When S on O's site next to interstitial Cu in monoclinic HfO2 (P21/c) (charge +2, spin 1/2, on the O site with 3 Hf at a mean 2.08 Å, about C1 symmetry, nucleus: O with 1 Cu at 1.93 Å and 3 Hf at 2.12 to 2.26 Å, 1.93 Å from the atom with the most spin) is calculated with HSE, the isotropic part of the ¹⁷O hyperfine tensor is -38.5 MHz, the ¹⁷O dipolar hyperfine coupling T (A∥ = a_iso + 2T) is -14.6 MHz, the ¹⁷O quadrupolar coupling constant C_Q is -3.63 MHz, the quadrupole asymmetry parameter is 0.82, the net spin within the atom's Voronoi cell is 0.081 electrons and the s contribution to the site's PAW-sphere spin magnetisation is 0.005 electrons. We ran DD-PBE0 on HSE06 geometries on Cd replacing Ge in rutile germanium dioxide (charge 0, spin 1, about D2h symmetry, nucleus: O with 3 Ge at 1.88 to 1.89 Å, 4.36 Å from the atom with the most spin, mean of 2 alike) and found that its isotropic part of the ¹⁷O hyperfine tensor is -3.98 MHz, its ¹⁷O dipolar hyperfine coupling T (A∥ = a_iso + 2T) is -3.65 MHz, its ¹⁷O quadrupolar coupling constant C_Q is 8.13 MHz and its net spin within the atom's Voronoi cell is 0.039 electrons.